According to r2SCAN, Ce-doped polar orthorhombic Hf0.5Zr0.5O2 (Pca2₁) with Ce on 6.25% of cation sites (one Hf15Zr15Ce2O64 quasi-random supercell as a single-domain (111) film, equibiaxial strain of -3%, Voigt axes set with 1 on the long axis and 3 on the polarization vector counted from the fluorite structure) (remark: not checked against measurements) has an elastic constant C44 of 87 GPa, an elastic constant C55 of 90 GPa and an elastic constant C66 of 129 GPa.

According to r2SCAN, polar orthorhombic (Pca21) ZrO2 with Mg on 3.12% of the cation sites and compensating vacancies on 1.56% of the O sites ((111) film at 0% biaxial strain, one quasi-random Zr31MgO63 cell, single domain, axis 1 the long one and 3 along the polarization as counted from fluorite) (remark: not checked against measurements) has an elastic constant C44 of 79 GPa, an elastic constant C55 of 73 GPa and an elastic constant C66 of 110 GPa.

According to HSE06, HfO2:(Ta,N) in the polar Pca2₁ phase, 12.5% cation-site Ta and 6.25% anion-site N (zero stress, single Hf28Ta4O60N4 SQS, single domain, axis 1 ∥ long axis, axis 3 ∥ P (fluorite reference)) (remark: not checked against measurements) has an elastic constant C44 of 99 GPa, an elastic constant C55 of 92 GPa and an elastic constant C66 of 135 GPa.

According to r2SCAN+rVV10, the polar o-phase of ZrO2 (Pca2₁) ((111) film, 0% biaxial strain, single domain, axis 1 = long axis, axis 3 ∥ P (fluorite reference)) (remark: not checked against measurements) has an elastic constant C44 of 88 GPa, an elastic constant C55 of 91 GPa and an elastic constant C66 of 127 GPa.

At the LDA level, polar orthorhombic HfO2 whose cation sites are 6.25% Al and 3.12% Ce, with 1.56% of the O sites vacant to compensate (zero stress, single Hf29Al2CeO63 SQS, single domain, axis 1 ∥ long axis, axis 3 ∥ P (fluorite reference)) (remark: not checked against measurements) shows an elastic constant C44 of 85 GPa, an elastic constant C55 of 72 GPa and an elastic constant C66 of 119 GPa.

According to PBEsol, polar orthorhombic (Pca21) Hf0.5Zr0.5O2 with Al on 12.5% of the cation sites and F on 6.25% of the anion sites (stress-free, one quasi-random Hf14Zr14Al4O60F4 cell, single domain, axis 1 the long one and 3 along the polarization as counted from fluorite) (remark: not checked against measurements; a more distorted form of the stress-free polar phase is lower) has an elastic constant C44 of 74 GPa, an elastic constant C55 of 48 GPa and an elastic constant C66 of 91 GPa.

According to r2SCAN, Ti-doped polar orthorhombic HfO2 (Pca2₁) with Ti on 12.5% of cation sites (one Hf28Ti4O64 quasi-random supercell as a single-domain (111) film, equibiaxial strain of 0%, Voigt axes set with 1 on the long axis and 3 on the polarization vector counted from the fluorite structure) (remark: not checked against measurements) has an elastic constant C44 of 89 GPa, an elastic constant C55 of 74 GPa and an elastic constant C66 of 125 GPa.

At the LDA level, polar orthorhombic (Pca21) ZrO2 with uncompensated vacancies on 6.25% of the O sites (stress-free, Zr32O60 cell, single domain, axis 1 the long one and 3 along the polarization as counted from fluorite) (remark: not checked against measurements) shows an elastic constant C44 of 85 GPa, an elastic constant C55 of 95 GPa and an elastic constant C66 of 131 GPa.

According to PBEsol, Ti-doped polar orthorhombic Hf0.5Zr0.5O2 (Pca2₁) with Ti on 12.5% of cation sites (one Hf14Zr14Ti4O64 quasi-random supercell as a single-domain (111) film, equibiaxial strain of 0%, Voigt axes set with 1 on the long axis and 3 on the polarization vector counted from the fluorite structure) (remark: not checked against measurements) has an elastic constant C44 of 80 GPa, an elastic constant C55 of 74 GPa and an elastic constant C66 of 118 GPa.

At the PBEsol level, polar orthorhombic (Pca21) Hf0.5Zr0.5O2 with Al on 6.25% of the cation sites and compensating vacancies on 1.56% of the O sites (one Hf15Zr15Al2O63 quasi-random supercell as a single-domain (111) film, equibiaxial strain of +1%, Voigt axes set with 1 on the long axis and 3 on the polarization vector counted from the fluorite structure) (remark: not checked against measurements) shows an elastic constant C44 of 69 GPa, an elastic constant C55 of 52 GPa and an elastic constant C66 of 94 GPa.

According to r2SCAN+rVV10, polar orthorhombic (Pca21) Hf0.5Zr0.5O2 with Mg on 6.25% of the cation sites and compensating vacancies on 3.12% of the O sites (one Hf15Zr15Mg2O62 quasi-random supercell as a single-domain (001) film, equibiaxial strain of 0%, Voigt axes set with 1 on the long axis and 3 on the polarization vector counted from the fluorite structure) (remark: not checked against measurements) has an elastic constant C44 of 74 GPa, an elastic constant C55 of 77 GPa and an elastic constant C66 of 103 GPa.

According to r2SCAN+rVV10, polar orthorhombic (Pca21) HfO2 with Al on 6.25% of the cation sites, compensating vacancies on 1.56% of the O sites and uncompensated vacancies on 1.56% of the O sites (stress-free, one quasi-random Hf30Al2O62 cell, single domain, axis 1 the long one and 3 along the polarization as counted from fluorite) (remark: not checked against measurements) has an elastic constant C44 of 79 GPa, an elastic constant C55 of 69 GPa and an elastic constant C66 of 117 GPa.

At the PBEsol level, polar orthorhombic (Pca21) ZrO2 with Ge on 3.12% of the cation sites and uncompensated vacancies on 3.12% of the O sites (stress-free, one quasi-random Zr31GeO62 cell, single domain, axis 1 the long one and 3 along the polarization as counted from fluorite) (remark: not checked against measurements) shows an elastic constant C44 of 76 GPa, an elastic constant C55 of 78 GPa and an elastic constant C66 of 106 GPa.

At the LDA level, polar orthorhombic (Pca21) HfO2 ((001) film at +1% biaxial strain, single domain, axis 1 the long one and 3 along the polarization as counted from fluorite) (remark: not checked against measurements) shows an elastic constant C44 of 95 GPa, an elastic constant C55 of 96 GPa and an elastic constant C66 of 136 GPa.

According to HSE06, polar orthorhombic ZrO2 whose cation sites are 6.25% Y and 3.12% Ti, with 1.56% of the O sites vacant to compensate (zero stress, single Zr29Y2TiO63 SQS, single domain, axis 1 ∥ long axis, axis 3 ∥ P (fluorite reference)) (remark: not checked against measurements) has an elastic constant C44 of 75 GPa, an elastic constant C55 of 39 GPa and an elastic constant C66 of 104 GPa.

At the HSE06 level, polar orthorhombic Hf0.5Zr0.5O2 whose cation sites are 12.5% Y and 6.25% Ti, with 3.12% of the O sites vacant to compensate (zero stress, single Hf13Zr13Y4Ti2O62 SQS, single domain, axis 1 ∥ long axis, axis 3 ∥ P (fluorite reference)) (remark: not checked against measurements; the polar phase is strongly distorted) shows an elastic constant C44 of 74 GPa, an elastic constant C55 of 64 GPa and an elastic constant C66 of 86 GPa.

According to PBEsol, polar orthorhombic (Pca21) ZrO2 with Y on 6.25% of the cation sites and compensating vacancies on 1.56% of the O sites ((001) film at -1% biaxial strain, one quasi-random Zr30Y2O63 cell, single domain, axis 1 the long one and 3 along the polarization as counted from fluorite) (remark: not checked against measurements) has an elastic constant C44 of 77 GPa, an elastic constant C55 of 77 GPa and an elastic constant C66 of 114 GPa.

According to r2SCAN+rVV10, polar orthorhombic (Pca21) HfO2 with In on 6.25% of the cation sites and compensating vacancies on 1.56% of the O sites (one Hf30In2O63 quasi-random supercell as a single-domain (111) film, equibiaxial strain of +2%, Voigt axes set with 1 on the long axis and 3 on the polarization vector counted from the fluorite structure) (remark: not checked against measurements) has an elastic constant C44 of 85 GPa, an elastic constant C55 of 68 GPa and an elastic constant C66 of 108 GPa.

According to LDA, polar orthorhombic (Pca21) HfO2 with La on 12.5% of the cation sites and compensating vacancies on 3.12% of the O sites (one Hf28La4O62 quasi-random supercell as a single-domain (111) film, equibiaxial strain of 0%, Voigt axes set with 1 on the long axis and 3 on the polarization vector counted from the fluorite structure) (remark: not checked against measurements; the polar phase is strongly distorted) has an elastic constant C44 of 74 GPa, an elastic constant C55 of 67 GPa and an elastic constant C66 of 90 GPa.

According to PBEsol, Hf0.5Zr0.5O2 (polar orthorhombic, No. 29) doped with Ga and Ta on 12.5% and 12.5% of the cation sites respectively (zero stress, single Hf12Zr12Ga4Ta4O64 SQS, single domain, axis 1 ∥ long axis, axis 3 ∥ P (fluorite reference)) (remark: not checked against measurements) has an elastic constant C44 of 71 GPa, an elastic constant C55 of 64 GPa and an elastic constant C66 of 99 GPa.

At the LDA level, polar orthorhombic (Pca21) Hf0.5Zr0.5O2 with La on 6.25% of the cation sites and compensating vacancies on 1.56% of the O sites (one Hf15Zr15La2O63 quasi-random supercell as a single-domain (001) film, equibiaxial strain of +3%, Voigt axes set with 1 on the long axis and 3 on the polarization vector counted from the fluorite structure) (remark: not checked against measurements) shows an elastic constant C44 of 78 GPa, an elastic constant C55 of 56 GPa and an elastic constant C66 of 86 GPa.

At the LDA level, polar orthorhombic (Pca21) HfO2 with Zr on 25% of the cation sites (stress-free, one quasi-random Hf24Zr8O64 cell, single domain, axis 1 the long one and 3 along the polarization as counted from fluorite) (remark: not checked against measurements) shows an elastic constant C44 of 94 GPa, an elastic constant C55 of 100 GPa and an elastic constant C66 of 142 GPa.

According to PBEsol, polar orthorhombic (Pca21) ZrO2 with Ba on 3.12% of the cation sites and compensating vacancies on 1.56% of the O sites (one Zr31BaO63 quasi-random supercell as a single-domain (111) film, equibiaxial strain of -2%, Voigt axes set with 1 on the long axis and 3 on the polarization vector counted from the fluorite structure) (remark: not checked against measurements) has an elastic constant C44 of 82 GPa, an elastic constant C55 of 86 GPa and an elastic constant C66 of 115 GPa.

According to LDA, polar orthorhombic (Pca21) Hf0.5Zr0.5O2 with Ba on 3.12% of the cation sites and compensating vacancies on 1.56% of the O sites ((001) film at +2% biaxial strain, one quasi-random Zr16Hf15BaO63 cell, single domain, axis 1 the long one and 3 along the polarization as counted from fluorite) (remark: not checked against measurements) has an elastic constant C44 of 84 GPa, an elastic constant C55 of 76 GPa and an elastic constant C66 of 104 GPa.

According to HSE06, polar orthorhombic (Pca21) HfO2 with La on 6.25% of the cation sites, compensating vacancies on 1.56% of the O sites and uncompensated vacancies on 3.12% of the O sites (stress-free, one quasi-random Hf30La2O61 cell, single domain, axis 1 the long one and 3 along the polarization as counted from fluorite) (remark: not checked against measurements) has an elastic constant C44 of 91 GPa, an elastic constant C55 of 76 GPa and an elastic constant C66 of 112 GPa.

According to LDA, polar orthorhombic (Pca21) Hf0.5Zr0.5O2 with Sb on 12.5% of the cation sites and compensating vacancies on 3.12% of the O sites (zero stress, single Hf14Zr14Sb4O62 SQS, single domain, axis 1 ∥ long axis, axis 3 ∥ P (fluorite reference)) (remark: not checked against measurements) has an elastic constant C44 of 79 GPa, an elastic constant C55 of 67 GPa and an elastic constant C66 of 105 GPa.

At the r2SCAN+rVV10 level, polar orthorhombic (Pca21) HfO2 with Be on 9.38% of the cation sites and compensating vacancies on 4.69% of the O sites (zero stress, single Hf29Be3O61 SQS, single domain, axis 1 ∥ long axis, axis 3 ∥ P (fluorite reference)) (remark: not checked against measurements; the polar phase is strongly distorted; a more distorted form of the stress-free polar phase is lower) shows an elastic constant C44 of 68 GPa, an elastic constant C55 of 62 GPa and an elastic constant C66 of 87 GPa.

According to r2SCAN+rVV10, polar orthorhombic (Pca21) Hf0.75Zr0.25O2 with Sc on 6.25% of the cation sites and compensating vacancies on 1.56% of the O sites (zero stress, single Hf23Zr7Sc2O63 SQS, single domain, axis 1 ∥ long axis, axis 3 ∥ P (fluorite reference)) (remark: not checked against measurements) has an elastic constant C44 of 89 GPa, an elastic constant C55 of 89 GPa and an elastic constant C66 of 126 GPa.

At the LDA level, Ce-doped polar orthorhombic ZrO2 (Pca2₁) with Ce on 9.38% of cation sites (zero stress, single Zr29Ce3O64 SQS, single domain, axis 1 ∥ long axis, axis 3 ∥ P (fluorite reference)) (remark: not checked against measurements) shows an elastic constant C44 of 81 GPa, an elastic constant C55 of 84 GPa and an elastic constant C66 of 118 GPa.

At the r2SCAN+rVV10 level, O-deficient orthorhombic Pca2_1 ZrO2 with uncompensated vacancies on 1.56% of the O sites ((001) thin film biaxially strained by -2%, Zr32O63 simulation cell, single-domain state, x_1 along the long axis, x_3 along P measured from fluorite) (remark: not checked against measurements) shows an elastic constant C44 of 91 GPa, an elastic constant C55 of 101 GPa and an elastic constant C66 of 146 GPa.

According to PBEsol, polar orthorhombic (Pca21) Hf0.5Zr0.5O2 with La on 6.25% of the cation sites, Ga on 6.25% of the cation sites and compensating vacancies on 3.12% of the O sites (stress-free, one quasi-random Hf14Zr14La2Ga2O62 cell, single domain, axis 1 the long one and 3 along the polarization as counted from fluorite) (remark: not checked against measurements) has an elastic constant C44 of 75 GPa, an elastic constant C55 of 68 GPa and an elastic constant C66 of 97 GPa.

According to r2SCAN, polar orthorhombic (Pca21) ZrO2 with Er on 6.25% of the cation sites and compensating vacancies on 1.56% of the O sites ((111) film at -2% biaxial strain, one quasi-random Zr30Er2O63 cell, single domain, axis 1 the long one and 3 along the polarization as counted from fluorite) (remark: not checked against measurements) has an elastic constant C44 of 81 GPa, an elastic constant C55 of 79 GPa and an elastic constant C66 of 114 GPa.